DFT-PBEsol gives the (010) facet of Ti2N2O (space group No. 36) (9.0 Å film) an ionization energy of 4.72 eV. HSEsol predicts that a two-dimensional crystal of PbHgSeTe (space group No. 186) (1 layer) (remark: doubtful) has an ionization energy of 6.30 eV. DFT-PBE predicts that the (101) facet of Zn2GeS4 (space group No. 121) (4.7 Å film) has an ionization energy of 6.10 eV. DFT-r2SCAN gives the (010) facet of orthorhombic calcium hydride (7.1 Å film) an ionization energy of 4.78 eV. WC predicts that a slab model of the (110) surface of LiSi2N3 (about 9 Å thick (on the ordered crystal's own axes)) has an ionization energy of 5.54 eV. PW91 gives the (100) facet of CsRbSe (space group No. 129) (11.5 Å film) an ionization energy of 2.70 eV. PBE+D3(BJ) predicts that a two-dimensional crystal of BiSbSe2Te (space group No. 12) (1 layer) has an ionization energy of 5.59 eV. DFT-PBEsol gives the (10-11) facet of Li2SnN2 (space group No. 164) (5.1 Å film) an ionization energy of 3.87 eV. PBE0@PBE gives a two-dimensional crystal of zirconium nitride chloride an ionization energy of 7.69 eV. HSE06@PBE predicts that the (10-10) facet of Ge3Si (space group No. 186) (13.6 Å film, hydrogen-capped) has an ionization energy of 4.68 eV. DFT-PBE gives a two-dimensional crystal of Bi2Sb2SeSTe4 (remark: doubtful) an ionization energy of 5.78 eV. vdW-DF-C09 gives the (11-20) facet of Ga2NP (space group No. 156) (7.0 Å film) an ionization energy of 5.26 eV.